DFT results

compound & space group & system & theory & remark & result \\
\hline
Ge3Se4Sn & Pm, No. 6 & - & LDA & - & direction-averaged hole mass mh (harmonic mean) 0.330 m₀; G_VRH 23.87 GPa; Young's modulus E in the Hill approximation 59.50 GPa; isotropic Poisson ratio (VRH) 0.246 \\
AlInO6Sc2 & Cm, No. 8 & on the lattice of Sc2GaAlO6 & GGA-PBEsol & doubtful & direction-averaged hole mass mh (harmonic mean) 3.528 m₀ \\
AsGa6P4Sb & Cm, No. 8 & - & GGA-PBE & - & direction-averaged hole mass mh (harmonic mean) 0.159 m₀ \\
Ge3N8Si3 & C2, No. 5 & +2.4% uniaxial strain along [001] & LDA & doubtful & direction-averaged hole mass mh (harmonic mean) 1.361 m₀ \\
O3SrTi & Imma, No. 74 & -2.4% biaxial strain in the (001) plane, other dimensions held & LDA & - & direction-averaged hole mass mh (harmonic mean) 1.388 m₀; ΔE vs. the undeformed cell 20.47 meV/atom; mean biaxial stress (tension positive) -12.48 GPa \\
AlO3Sc & Cm, No. 8 & - & LDA & - & direction-averaged hole mass mh (harmonic mean) 3.211 m₀ \\
C2InNb & P63mc, No. 186 & +1.2% biaxial strain in the (11-20) plane & GGA-PBEsol & doubtful & direction-averaged hole mass mh (harmonic mean) 0.870 m₀ \\
GeSi2N4 & Pm & -2% biaxial strain in the (100) plane & RPBE & - & direction-averaged hole mass mh (harmonic mean) 1.390 m₀ \\
HfO6Pb2Ti & I4mm, No. 107 & +2% biaxial strain in the (100) plane, other dimensions held & RPBE & - & direction-averaged hole mass mh (harmonic mean) 0.576 m₀ \\
Ba2CsI2P & P-6m2, No. 187 & - & LDA & - & direction-averaged hole mass mh (harmonic mean) 2.325 m₀ \\
HfZr2O6 & I4/mmm & - & GGA-PBEsol & doubtful & direction-averaged hole mass mh (harmonic mean) 0.707 m₀ \\
MgGeN2 & P3m1 & - & GGA-PBEsol & doubtful: the gap is so narrow that the bands may be inverted & direction-averaged hole mass mh (harmonic mean) 0.330 m₀ \\
BiCl4Tl & Cmmm, No. 65 & - & GGA-PBEsol & - & direction-averaged hole mass mh (harmonic mean) 0.623 m₀ \\
rock-salt RbBr & Fm-3m & -3% uniaxial strain along [001] & PBE+D3(BJ) & - & direction-averaged hole mass mh (harmonic mean) 1.262 m₀; ΔE vs. the undeformed cell 5.873 meV/atom; σ (uniaxial, tension positive) -1.343 GPa \\
cubic O3Sc2 & Ia-3, No. 206 & - & GGA-PBE & doubtful & direction-averaged hole mass mh (harmonic mean) 1.656 m₀ \\
FeOCl-type BrNZr & - & +1.6% biaxial strain in the (001) plane & PBE+D3(BJ) & doubtful & direction-averaged hole mass mh (harmonic mean) 0.639 m₀ \\
Al2InO6Sc & P-3m1, No. 164 & at 6 GPa & LDA & - & direction-averaged hole mass mh (harmonic mean) 1.550 m₀ \\
C4Ge3Si & P-43m, No. 215 & +2% uniaxial strain along [001] & AM05 & - & direction-averaged hole mass mh (harmonic mean) 0.474 m₀ \\
Hf4S7Se & P3m1, No. 156 & -0.75% biaxial strain in the (0001) plane & PBE+D3(BJ) & - & direction-averaged hole mass mh (harmonic mean) 0.627 m₀; ΔE vs. the undeformed cell 1.277 meV/atom; mean biaxial stress (tension positive) -1.254 GPa \\
InGa3Al2As6 & P3m1 & - & r²SCAN & - & direction-averaged hole mass mh (harmonic mean) 0.220 m₀ \\
Cd2SSe & Pmn21, No. 31 & +1.5% biaxial strain in the (001) plane, other dimensions held & GGA-PBE & doubtful & direction-averaged hole mass mh (harmonic mean) 0.219 m₀ \\
Ge4S7Se & - & 2D sheet, on the lattice of Sn4SeS7 & GGA-PBEsol & - & direction-averaged hole mass mh (harmonic mean) 1.816 m₀ \\
AlCu2GaS4 & I-4, No. 82 & -2% biaxial strain in the (001) plane & PBE+D3 & - & direction-averaged hole mass mh (harmonic mean) 0.532 m₀ \\
chalcopyrite AgInS2 & I-42d, No. 122 & +1% biaxial strain in the (110) plane & GGA-PBEsol & doubtful: the gap is so narrow that the bands may be inverted & direction-averaged hole mass mh (harmonic mean) 0.144 m₀ \\